tetragonal (P42/nmc) HfO2 with Ho on 6.25% of the cation sites and compensating vacancies on 1.56% of the O sites, stress-free, one quasi-random Hf30Ho2O63 cell | PBEsol (remark: not checked against measurements) | shortest pseudocubic lattice parameter: 5.062 Å | second-longest pseudocubic lattice parameter: 5.070 Å | pseudocubic long-axis length: 5.146 Å
(Ca, Mo) co-doped monoclinic HfO2 (P21/c) with 3.12% Ca and 3.12% Mo on the cation sites, zero pressure, one Hf30CaMoO64 SQS | LDA (remark: not checked against measurements) | shortest pseudocubic lattice parameter: 5.052 Å | second-longest pseudocubic lattice parameter: 5.145 Å | pseudocubic long-axis length: 5.209 Å
antipolar Pbca-HfO2 with 6.25% of the host cations replaced by lithium and 4.69% of the oxygen sites left vacant to compensate, zero pressure, one Hf30Li2O61 SQS | r2SCAN+rVV10 (remark: not checked against measurements) | shortest pseudocubic lattice parameter: 4.978 Å | second-longest pseudocubic lattice parameter: 5.086 Å | pseudocubic long-axis length: 5.203 Å
antipolar Pbca-HfO2 with 6.25% of the host cations replaced by scandium and 1.56% of the oxygen sites left vacant to compensate, coherent with the (111) plane of the polar phase at 0% biaxial strain, in its own most stable orientation, one SQS supercell (Hf30Sc2O63) | PBEsol (remark: not checked against measurements) | shortest pseudocubic lattice parameter: 5.003 Å | second-longest pseudocubic lattice parameter: 5.053 Å | pseudocubic long-axis length: 5.225 Å
(La, P) co-doped monoclinic Hf0.5Zr0.5O2 (P21/c) with 9.38% La and 9.38% P on the cation sites, zero pressure, one Hf13Zr13La3P3O64 SQS | LDA (remark: not checked against measurements) | shortest pseudocubic lattice parameter: 5.117 Å | second-longest pseudocubic lattice parameter: 5.134 Å | pseudocubic long-axis length: 5.370 Å
polar orthorhombic (Pca21) HfO2 with Ce on 12.5% of the cation sites, clamped to the polar phase's (001) plane at 0% biaxial strain, in its own lowest orientation, one quasi-random Hf28Ce4O64 cell | r2SCAN+rVV10 (remark: not checked against measurements) | shortest pseudocubic lattice parameter: 5.073 Å | second-longest pseudocubic lattice parameter: 5.105 Å | pseudocubic long-axis length: 5.272 Å
vacancy-compensated Mg-doped Pca2₁ ZrO2, Mg on 6.25% of cation sites and vacancies on 3.12% of O sites, coherent with the (111) plane of the polar phase at 0% biaxial strain, in its own most stable orientation, one SQS supercell (Zr30Mg2O62) | r2SCAN+rVV10 (remark: not checked against measurements) | shortest pseudocubic lattice parameter: 5.053 Å | second-longest pseudocubic lattice parameter: 5.095 Å | pseudocubic long-axis length: 5.234 Å
tetragonal polymorph of Hf0.5Zr0.5O2 (P42/nmc) with 6.25% of its cation sites taken by Mg and 12.5% by Ta, zero pressure, one Hf13Zr13Ta4Mg2O64 SQS | PBEsol (remark: not checked against measurements; the tetragonal cell is distorted, and is tetragonal only on average) | shortest pseudocubic lattice parameter: 5.037 Å | second-longest pseudocubic lattice parameter: 5.054 Å | pseudocubic long-axis length: 5.173 Å
barium and tantalum co-doped o-HfO2 (Pbcn), dopant contents 3.12% Ba and 6.25% Ta of cation sites, zero pressure, one Hf29Ta2BaO64 SQS | r2SCAN (remark: not checked against measurements) | shortest pseudocubic lattice parameter: 4.919 Å | second-longest pseudocubic lattice parameter: 5.228 Å | pseudocubic long-axis length: 5.738 Å
tetragonal polymorph of HfO2 (P42/nmc) with 6.25% of its cation sites taken by Ba and 12.5% by Ta, zero pressure, one Hf26Ta4Ba2O64 SQS | HSE06 (remark: not checked against measurements; the tetragonal cell is distorted, and is tetragonal only on average) | shortest pseudocubic lattice parameter: 5.119 Å | second-longest pseudocubic lattice parameter: 5.150 Å | pseudocubic long-axis length: 5.227 Å
Hf0.5Zr0.5O2:Ce (Pca2₁, Ce on 6.25% of cation sites), coherent with the (001) plane of the polar phase at +3% biaxial strain, in its own most stable orientation, one SQS supercell (Hf15Zr15Ce2O64) | r2SCAN (remark: not checked against measurements) | shortest pseudocubic lattice parameter: 4.998 Å | second-longest pseudocubic lattice parameter: 5.231 Å | pseudocubic long-axis length: 5.445 Å
Hf0.5Zr0.5O2:Sn (Pca2₁, Sn on 6.25% of cation sites), coherent with the (001) plane of the polar phase at +2% biaxial strain, in its own most stable orientation, one SQS supercell (Hf15Zr15Sn2O64) | r2SCAN+rVV10 (remark: not checked against measurements) | shortest pseudocubic lattice parameter: 4.985 Å | second-longest pseudocubic lattice parameter: 5.137 Å | pseudocubic long-axis length: 5.360 Å
antipolar orthorhombic (Pbca) ZrO2 with Ag on 6.25% of the cation sites and compensating vacancies on 4.69% of the O sites, stress-free, one quasi-random Zr30Ag2O61 cell | r2SCAN (remark: not checked against measurements) | shortest pseudocubic lattice parameter: 5.038 Å | second-longest pseudocubic lattice parameter: 5.146 Å | pseudocubic long-axis length: 5.268 Å
antipolar Pbca-Hf0.5Zr0.5O2 with 3.12% of the host cations replaced by barium and 1.56% of the oxygen sites left vacant to compensate, coherent with the (001) plane of the polar phase at -3% biaxial strain, in its own most stable orientation, one SQS supercell (Zr16Hf15BaO63) | LDA (remark: not checked against measurements) | shortest pseudocubic lattice parameter: 4.849 Å | second-longest pseudocubic lattice parameter: 5.061 Å | pseudocubic long-axis length: 5.261 Å
antipolar Pbca-ZrO2 with 3.12% of the host cations replaced by zinc and 1.56% of the oxygen sites left vacant to compensate, coherent with the (111) plane of the polar phase at 0% biaxial strain, in its own most stable orientation, one SQS supercell (Zr31ZnO63) | PBEsol (remark: not checked against measurements) | shortest pseudocubic lattice parameter: 5.033 Å | second-longest pseudocubic lattice parameter: 5.082 Å | pseudocubic long-axis length: 5.253 Å
vacancy-compensated Y-doped Pca2₁ Hf0.5Zr0.5O2, Y on 12.5% of cation sites and vacancies on 3.12% of O sites, coherent with the (111) plane of the polar phase at +2% biaxial strain, in its own most stable orientation, one SQS supercell (Hf14Zr14Y4O62) | PBEsol (remark: not checked against measurements; the best-oriented polar phase is strongly distorted) | shortest pseudocubic lattice parameter: 5.117 Å | second-longest pseudocubic lattice parameter: 5.143 Å | pseudocubic long-axis length: 5.267 Å
tetragonal (P42/nmc) Hf0.75Zr0.25O2 with Si on 3.12% of the cation sites, stress-free, one quasi-random Hf23Zr8SiO64 cell | PBEsol (remark: not checked against measurements) | shortest pseudocubic lattice parameter: 5.044 Å | second-longest pseudocubic lattice parameter: 5.044 Å | pseudocubic long-axis length: 5.167 Å
monoclinic (P21/c) HfO2 with Sr on 6.25% of the cation sites and W on 6.25% of the cation sites, stress-free, one quasi-random Hf28Sr2W2O64 cell | HSE06 (remark: not checked against measurements) | shortest pseudocubic lattice parameter: 5.155 Å | second-longest pseudocubic lattice parameter: 5.191 Å | pseudocubic long-axis length: 5.333 Å
antipolar Pbca-ZrO2 with 12.5% of the host cations replaced by gallium and 3.12% of the oxygen sites left vacant to compensate, coherent with the (001) plane of the polar phase at +2% biaxial strain, in its own most stable orientation, one SQS supercell (Zr28Ga4O62) | LDA (remark: not checked against measurements) | shortest pseudocubic lattice parameter: 4.874 Å | second-longest pseudocubic lattice parameter: 5.103 Å | pseudocubic long-axis length: 5.295 Å
(Sr, Nb) co-doped monoclinic HfO2 (P21/c) with 3.12% Sr and 6.25% Nb on the cation sites, zero pressure, one Hf29Nb2SrO64 SQS | LDA (remark: not checked against measurements) | shortest pseudocubic lattice parameter: 5.056 Å | second-longest pseudocubic lattice parameter: 5.151 Å | pseudocubic long-axis length: 5.215 Å
(Sc, W) co-doped monoclinic ZrO2 (P21/c) with 6.25% Sc and 3.12% W on the cation sites, zero pressure, one Zr29Sc2WO64 SQS | PBEsol (remark: not checked against measurements) | shortest pseudocubic lattice parameter: 5.118 Å | second-longest pseudocubic lattice parameter: 5.199 Å | pseudocubic long-axis length: 5.288 Å
(Al, H)-codoped Pbcn HfO2 with 3.12% of the cations replaced by Al and 1.56% of the anions by H, zero pressure, one Hf31AlO63H SQS | r2SCAN (remark: not checked against measurements) | shortest pseudocubic lattice parameter: 4.899 Å | second-longest pseudocubic lattice parameter: 5.205 Å | pseudocubic long-axis length: 5.725 Å
polar orthorhombic (Pca21) HfO2 with Y on 6.25% of the cation sites and compensating vacancies on 1.56% of the O sites, clamped to the polar phase's (111) plane at -1% biaxial strain, in its own lowest orientation, one quasi-random Hf30Y2O63 cell | r2SCAN+rVV10 (remark: not checked against measurements) | shortest pseudocubic lattice parameter: 5.028 Å | second-longest pseudocubic lattice parameter: 5.055 Å | pseudocubic long-axis length: 5.218 Å
monoclinic HfO2 of space group P21/c doped with Y at a 6.25% cation-site fraction and H at a 3.12% anion-site fraction, zero pressure, one Hf30Y2O62H2 SQS | PBEsol (remark: not checked against measurements) | shortest pseudocubic lattice parameter: 5.118 Å | second-longest pseudocubic lattice parameter: 5.177 Å | pseudocubic long-axis length: 5.291 Å